DFT results

YAl3N4 (yttrium aluminum nitride) (Cm, no. 8), B_N, ordered alloy, 2a site coordinated by 2 Al and 2 Y at an average distance of 1.99 Å, chemical potentials set to those of the pure elements by r2SCAN with HSE06 band edges (remark: not checked against measurements) => formation energy (EF = Eg/2) 3.36 eV, favoured charge state with the Fermi energy at the middle of the band gap 2 e
ZnInGaO4 (zinc indium gallium oxide) (R3m, no. 160), Ti_Ga, atoms exchanged with reservoirs of the pure elements by rev-vdW-DF2 with HSE06 band edges (remark: not checked against measurements) => formation energy (EF = Eg/2) -4.18 eV, favoured charge state with the Fermi energy at the middle of the band gap 1 e
rutile GeO2, Cr_i, atoms exchanged with reservoirs of the pure elements by r2SCAN with HSE06 band edges (remark: a lower state may be missing; an unsure finite-size correction; not checked against measurements) => formation energy (EF = Eg/2) 0.02 eV, favoured charge state with the Fermi energy at the middle of the band gap 3 e
2H-WS2 (P63/mmc), interstitial Fe, with the pure elements as reservoirs by r2SCAN+rVV10 with HSE06 band edges (remark: a lower state may be missing; not checked against measurements) => formation energy (EF = Eg/2) 2.06 eV, favoured charge state with the Fermi energy at the middle of the band gap 1 e
4H-SiC (P63mc), vanadium (V, which isn't a vacancy) on Si's site, on the 2a site with 4 C neighbours at a mean 1.88 Å, with the pure elements as reservoirs by HSE (remark: a hybrid suits this metal reservoir poorly; not checked against measurements) => formation energy (EF = Eg/2) 1.73 eV, favoured charge state with the Fermi energy at the middle of the band gap 0.00 e, energy of formation for net charge +1 with the electron chemical potential at the VBM 0.66 eV, energy of formation for net charge 0 with the electron chemical potential at the VBM 1.73 eV, energy of formation for net charge -1 with the electron chemical potential at the VBM 3.67 eV
GaSb (gallium antimonide), O_Sb, atoms exchanged with reservoirs of the pure elements by HSE (remark: an unsure finite-size correction; not checked against measurements) => formation energy (EF = Eg/2) -0.14 eV, favoured charge state with the Fermi energy at the middle of the band gap -1 e, energy of formation for net charge +1 with the electron chemical potential at the VBM -0.35 eV, energy of formation for net charge -1 with the electron chemical potential at the VBM 0.30 eV
GaAl7N8 (gallium aluminum nitride) (Cm, no. 8), Ni_Al, chemically ordered alloy, 2a site, 4 N neighbors, mean bond length 1.90 Å, elemental reservoirs by HSE (remark: a hybrid suits this metal reservoir poorly; not checked against measurements) => formation energy (EF = Eg/2) 4.05 eV, favoured charge state with the Fermi energy at the middle of the band gap -1 e, energy of formation for net charge +1 with the electron chemical potential at the VBM 4.45 eV, energy of formation for net charge 0 with the electron chemical potential at the VBM 4.57 eV, energy of formation for net charge -1 with the electron chemical potential at the VBM 6.67 eV, energy of formation for net charge -2 with the electron chemical potential at the VBM 11.36 eV
h-BN, Li_B, atoms exchanged with reservoirs of the pure elements by rev-vdW-DF2 with HSE06 band edges (remark: not converged with the cell's size; not checked against measurements) => formation energy (EF = Eg/2) 6.08 eV, favoured charge state with the Fermi energy at the middle of the band gap -1 e
WO3 (tungsten oxide) (P21/c, no. 14), Ta_W, atoms exchanged with reservoirs of the pure elements by r2SCAN with HSE06 band edges (remark: not checked against measurements) => formation energy (EF = Eg/2) -1.04 eV, favoured charge state with the Fermi energy at the middle of the band gap -1 e
zincblende GeSi (F-43m, no. 216), Hf_Si, atoms exchanged with reservoirs of the pure elements by r2SCAN with HSE06 band edges (remark: not checked against measurements) => formation energy (EF = Eg/2) 2.16 eV, favoured charge state with the Fermi energy at the middle of the band gap 0.00 e
Si2ON2 (Cmc21), interstitial Na, with the pure elements as reservoirs by HSE (remark: a lower state may be missing; not checked against measurements) => formation energy (EF = Eg/2) -0.39 eV, favoured charge state with the Fermi energy at the middle of the band gap 1 e, energy of formation for net charge +1 with the electron chemical potential at the VBM -3.69 eV
InP (indium phosphide), Ti_i, atoms exchanged with reservoirs of the pure elements by r2SCAN+rVV10 with HSE06 band edges (remark: a lower state may be missing; not checked against measurements) => formation energy (EF = Eg/2) 0.94 eV, favoured charge state with the Fermi energy at the middle of the band gap 2 e
wurtzite BeO, C_O, atoms exchanged with reservoirs of the pure elements by rev-vdW-DF2 with HSE06 band edges (remark: not checked against measurements) => formation energy (EF = Eg/2) 10.36 eV, favoured charge state with the Fermi energy at the middle of the band gap -1 e
wurtzite CdSe, C_Se, atoms exchanged with reservoirs of the pure elements by HSE (remark: not checked against measurements) => formation energy (EF = Eg/2) 6.68 eV, favoured charge state with the Fermi energy at the middle of the band gap -1 e, energy of formation for net charge +3 with the electron chemical potential at the VBM 5.66 eV, energy of formation for net charge +2 with the electron chemical potential at the VBM 5.70 eV, energy of formation for net charge 0 with the electron chemical potential at the VBM 6.75 eV, energy of formation for net charge -1 with the electron chemical potential at the VBM 7.48 eV
cuprite (Cu2O), Ca_Cu, atoms exchanged with reservoirs of the pure elements by HSE (remark: not checked against measurements) => formation energy (EF = Eg/2) -2.27 eV, favoured charge state with the Fermi energy at the middle of the band gap 1 e, energy of formation for net charge +1 with the electron chemical potential at the VBM -3.29 eV, energy of formation for net charge 0 with the electron chemical potential at the VBM -1.59 eV
CaF2 (Fm-3m), interstitial O, with the pure elements as reservoirs by rev-vdW-DF2 with HSE06 band edges (remark: a lower state may be missing; the guest may have taken a host atom's site; not checked against measurements) => formation energy (EF = Eg/2) 2.29 eV, favoured charge state with the Fermi energy at the middle of the band gap -1 e
ferroelectric LiNbO3 (R3c, no. 161), Ge_Li, atoms exchanged with reservoirs of the pure elements by rev-vdW-DF2 with HSE06 band edges (remark: not checked against measurements) => formation energy (EF = Eg/2) 0.32 eV, favoured charge state with the Fermi energy at the middle of the band gap 3 e
rhombohedral FOY, Na_i, atoms exchanged with reservoirs of the pure elements by rev-vdW-DF2 with HSE06 band edges (remark: a lower state may be missing; not checked against measurements) => formation energy (EF = Eg/2) 0.43 eV, favoured charge state with the Fermi energy at the middle of the band gap 1 e
CuAu-ordered AlAs2Ga (P-4m2, no. 115), Sn_Ga, ordered alloy, chemical potentials referenced to the elemental phases by r2SCAN with HSE06 band edges (remark: not checked against measurements) => formation energy (EF = Eg/2) 1.03 eV, favoured charge state with the Fermi energy at the middle of the band gap 1 e
GaAs (gallium arsenide), I_As, atoms exchanged with reservoirs of the pure elements by HSE (remark: not checked against measurements) => formation energy (EF = Eg/2) 1.72 eV, favoured charge state with the Fermi energy at the middle of the band gap 2 e, energy of formation for net charge +2 with the electron chemical potential at the VBM 0.36 eV
zincblende AlP, Sn_Al, atoms exchanged with reservoirs of the pure elements by HSE (remark: not checked against measurements) => formation energy (EF = Eg/2) 1.33 eV, favoured charge state with the Fermi energy at the middle of the band gap 1 e, energy of formation for net charge +1 with the electron chemical potential at the VBM 0.19 eV
α-Al2O3, Li_Al, atoms exchanged with reservoirs of the pure elements by HSE (remark: not checked against measurements) => formation energy (EF = Eg/2) 2.69 eV, favoured charge state with the Fermi energy at the middle of the band gap -2 e, energy of formation for net charge +1 with the electron chemical potential at the VBM 7.66 eV, energy of formation for net charge 0 with the electron chemical potential at the VBM 8.30 eV, energy of formation for net charge -1 with the electron chemical potential at the VBM 9.35 eV, energy of formation for net charge -2 with the electron chemical potential at the VBM 10.80 eV
AlSb (F-43m), interstitial C, with the pure elements as reservoirs by rev-vdW-DF2 with HSE06 band edges (remark: a lower state may be missing; not checked against measurements) => formation energy (EF = Eg/2) 3.89 eV, favoured charge state with the Fermi energy at the middle of the band gap -1 e
bixbyite In2O3 (Ia-3, no. 206), H_O, atoms exchanged with reservoirs of the pure elements by rev-vdW-DF2 with HSE06 band edges (remark: not checked against measurements) => formation energy (EF = Eg/2) 2.13 eV, favoured charge state with the Fermi energy at the middle of the band gap 1 e
As2Se3 (C2/m, no. 12), C_i, under the most favourable growth conditions for the dopant, Δμ_C = 0 eV relative to the elemental phase by r2SCAN+rVV10 with HSE06 band edges (remark: a lower state may be missing; not checked against measurements) => formation energy (EF = Eg/2) 3.09 eV
rutile O2Ti (P42/mnm, no. 136), Ta_Ti, atoms exchanged with reservoirs of the pure elements by r2SCAN with HSE06 band edges (remark: not checked against measurements) => formation energy (EF = Eg/2) -0.57 eV, favoured charge state with the Fermi energy at the middle of the band gap 1 e
2H-Se2W, Cu_W, atoms exchanged with reservoirs of the pure elements by r2SCAN+rVV10 with HSE06 band edges (remark: not checked against measurements) => formation energy (EF = Eg/2) 4.45 eV, favoured charge state with the Fermi energy at the middle of the band gap -1 e
monoclinic HfO2 (P21/c, no. 14), Na_i, atoms exchanged with reservoirs of the pure elements by r2SCAN with HSE06 band edges (remark: a lower state may be missing; not checked against measurements) => formation energy (EF = Eg/2) 1.14 eV, favoured charge state with the Fermi energy at the middle of the band gap 1 e
ZrSiO4 (I41/amd), Al on Si's site, with the pure elements as reservoirs by r2SCAN with HSE06 band edges (remark: not checked against measurements) => formation energy (EF = Eg/2) 0.64 eV, favoured charge state with the Fermi energy at the middle of the band gap -1 e
AlAs (aluminum arsenide), Ag_Al, atoms exchanged with reservoirs of the pure elements by HSE (remark: not checked against measurements) => formation energy (EF = Eg/2) 3.00 eV, favoured charge state with the Fermi energy at the middle of the band gap -1 e, energy of formation for net charge 0 with the electron chemical potential at the VBM 3.29 eV, energy of formation for net charge -1 with the electron chemical potential at the VBM 4.05 eV, energy of formation for net charge -2 with the electron chemical potential at the VBM 5.15 eV
2H-MoS2 (P63/mmc, no. 194), Ta_i, atoms exchanged with reservoirs of the pure elements by r2SCAN+rVV10 with HSE06 band edges (remark: a lower state may be missing; not checked against measurements) => formation energy (EF = Eg/2) 3.42 eV, favoured charge state with the Fermi energy at the middle of the band gap 2 e
t-O2Zr, Ag_Zr, atoms exchanged with reservoirs of the pure elements by r2SCAN with HSE06 band edges (remark: not checked against measurements) => formation energy (EF = Eg/2) 10.89 eV, favoured charge state with the Fermi energy at the middle of the band gap -3 e